TaSr$_2$Li$_3$N$_4$ (Pnnm) was studied in DFT (r2SCAN), where its Ta 5d PDOS per atom integrated over occupied states equals 3.0, its barycentre of the filled part of the Ta 5d band referenced to the valence band edge E$_v$ equals -2.50 eV, its N 2p PDOS per atom integrated over occupied states equals 4.6 and its barycentre of the filled part of the N 2p band referenced to the valence band edge E$_v$ equals -1.59 eV. Rh6GaAl5 (Cmmm) was studied in DFT (r2SCAN), where its volume-normalized absorption cross section of a small nanosphere in water (400–700 nm) equals 17 μm²/μm³ and its volume-normalized absorption cross section of a small nanosphere in water (700–1350 nm) equals 7.6 μm²/μm³. Zn$_2$AuRu (P4/mmm) was studied in DFT (r2SCAN), where its Ru 4d PDOS at E$_F$ (states/eV/Ru atom) equals 1.62, its Au 5d PDOS at E$_F$ (states/eV/Au atom) equals 0.064 and its Zn 3d PDOS at E$_F$ (states/eV/Zn atom) equals 0.030. Within DFT (r2SCAN), Al$_2$Y$_2$Ge$_3$ (C2/m) is found to have a nearest-neighbour bond length d(Al–Ge) of 2.53 Å, a minimum Ge–Ge interatomic distance of 2.53 Å and a nearest-neighbour bond length d(Y–Ge) of 2.94 Å. C$_{16}$H$_{16}$CaO$_5$S (Cmc2$_1$) was studied in r2SCAN+rVV10, where its conduction-band effective mass along a equals 9.1 m₀, its m$_e$* along b equals 18 m₀ and its m$_e$* along c equals 23 m₀. Within r2SCAN+U shifted to the HSE06 gap, Li$_3$FeVP$_2$O$_{10}$H$_2$ (P1) is found to have a calculated offset of the absorption onset above the band gap of 1.24 eV, a direct-transition absorption onset at α = 10 × 10⁴ cm⁻¹ of 3.47 eV, an optical absorption coefficient for vertical transitions at a wavelength of 589 nm of 0.00 per μm and an ideal PCE at 0.5 μm absorber thickness (direct transitions only) of 2.6 %. Tl3CdNi2F9 (P-3m1) was studied in hybrid DFT (HSE06), where its calculated E$_g$ equals 4.66 eV. ZnNiCa$_2$ (R3m) was studied in r2SCAN+rVV10, where its Im ε$_{inter}$ at ħω = 3 eV equals 4.5 and its Im ε$_{inter}$ at ħω = 5 eV equals 2.2.